CeB3C3 (R3m), biaxially strained by -3% in the (0001) plane / DFT-PBEsol / cell parameter a: 5.843 Å / c lattice constant: 6.480 Å / crystal density: 5.423 g/cm³ / avg. NN distance rNN: 1.656 Å / minimum first-shell coordination distance d_min of B: 1.527 Å / distance from boron to the furthest atom in its first coordination sphere: 1.593 Å
Pt8GeSi7 (Pm), biaxially strained by -2.25% in the (010) plane / DFT-r2SCAN / cell parameter a: 5.521 Å / lattice parameter b: 3.709 Å / c lattice constant: 11.71 Å / crystal density: 12.67 g/cm³ / avg. NN distance rNN: 2.409 Å / minimum first-shell coordination distance d_min of Pt: 2.386 Å
Cr6CdGe (Pm-3) / DFT-PBEsol / cell parameter a: 4.631 Å / crystal density: 8.311 g/cm³ / avg. NN distance rNN: 2.223 Å / minimum first-shell coordination distance d_min of Cr: 2.101 Å / distance from chromium to the furthest atom in its first coordination sphere: 2.101 Å
Sc2InAlN4 (P2/m), +2.25% [001] uniaxial strain / DFT-PBE / cell parameter a: 5.428 Å / lattice parameter b: 3.167 Å / c lattice constant: 5.643 Å / crystal density: 5.266 g/cm³ / avg. NN distance rNN: 2.211 Å / minimum first-shell coordination distance d_min of Sc: 2.199 Å
Ge2SbGaTe5 (P3m1), biaxially strained by +1.5% in the (0001) plane / rev-vdW-DF2 / cell parameter a: 4.258 Å / c lattice constant: 16.41 Å / crystal density: 6.282 g/cm³ / avg. NN distance rNN: 2.942 Å / minimum first-shell coordination distance d_min of Te: 2.808 Å / distance from tellurium to the furthest atom in its first coordination sphere: 3.205 Å
NiAs-type NiBi, biaxially strained by -0.8% in the (11-20) plane / DFT-PBEsol / cell parameter a: 4.090 Å / c lattice constant: 5.128 Å / crystal density: 11.87 g/cm³ / avg. NN distance rNN: 2.625 Å / minimum first-shell coordination distance d_min of Ni: 2.564 Å / distance from nickel to the furthest atom in its first coordination sphere: 2.700 Å; vs observed: unstrained NiBi (NiAs type, P63/mmc): a = 4.07, c = 5.36 Å (composition may deviate from nominal)
Ge5Sn3 (P3m1) / DFT-PBE / cell parameter a: 4.309 Å / c lattice constant: 14.12 Å / crystal density: 5.261 g/cm³ / avg. NN distance rNN: 2.583 Å / minimum first-shell coordination distance d_min of Sn: 2.656 Å / distance from tin to the furthest atom in its first coordination sphere: 2.880 Å
CdAl2SnO6 (P-3m1), -0.75% biaxial strain in the (0001) plane / r2SCAN+D3(BJ) / cell parameter a: 3.130 Å / c lattice constant: 13.62 Å / crystal density: 5.476 g/cm³ / avg. NN distance rNN: 1.900 Å / minimum first-shell coordination distance d_min of Al: 1.693 Å / distance from aluminum to the furthest atom in its first coordination sphere: 1.875 Å
MnFeTiO5 (Cm) / DFT-PBEsol / cell parameter a: 9.664 Å / lattice parameter b: 3.707 Å / c lattice constant: 9.902 Å / crystal density: 4.469 g/cm³ / avg. NN distance rNN: 1.885 Å / ∠(a, c) of the conventional cell: 90.00 deg
TaCuS2 (P63mc), biaxially strained by -3% in the (0001) plane / DFT-PBE / cell parameter a: 3.275 Å / c lattice constant: 13.64 Å / crystal density: 8.092 g/cm³ / avg. NN distance rNN: 2.308 Å / minimum first-shell coordination distance d_min of S: 2.209 Å / distance from sulfur to the furthest atom in its first coordination sphere: 2.501 Å
Y2Se2HI (Pmm2) / DFT-PBEsol / cell parameter a: 3.763 Å / lattice parameter b: 3.872 Å / c lattice constant: 9.575 Å / crystal density: 5.519 g/cm³ / avg. NN distance rNN: 2.538 Å / minimum first-shell coordination distance d_min of I: 2.976 Å
WMo3S8 (P-6m2), biaxially strained by -0.8% in the (0001) plane / rVV10 / cell parameter a: 3.189 Å / c lattice constant: 24.97 Å / crystal density: 5.499 g/cm³ / avg. NN distance rNN: 2.431 Å / minimum first-shell coordination distance d_min of S: 2.429 Å / distance from sulfur to the furthest atom in its first coordination sphere: 2.435 Å
Mg2STe (P3m1) / DFT-PBE / cell parameter a: 4.316 Å / c lattice constant: 7.018 Å / crystal density: 3.055 g/cm³ / avg. NN distance rNN: 2.554 Å / minimum first-shell coordination distance d_min of Te: 2.737 Å / distance from tellurium to the furthest atom in its first coordination sphere: 2.823 Å
Pt3Cd3Sn2 (Pm), +1% [001] uniaxial strain / DFT-PBEsol / cell parameter a: 5.710 Å / lattice parameter b: 4.274 Å / c lattice constant: 6.315 Å / crystal density: 12.51 g/cm³ / avg. NN distance rNN: 2.709 Å / minimum first-shell coordination distance d_min of Sn: 2.635 Å
NbSe2, sheet / DFT-PBEsol / cell parameter a: 3.421 Å / avg. NN distance rNN: 2.588 Å / height difference Δz between the highest and lowest atoms: 3.345 Å
In8SeS4Te3 (Cmm2), -0.75% [001] uniaxial strain / DFT-PBEsol / cell parameter a: 6.776 Å / lattice parameter b: 11.44 Å / c lattice constant: 11.12 Å / crystal density: 5.810 g/cm³ / avg. NN distance rNN: 2.759 Å / minimum first-shell coordination distance d_min of In: 2.499 Å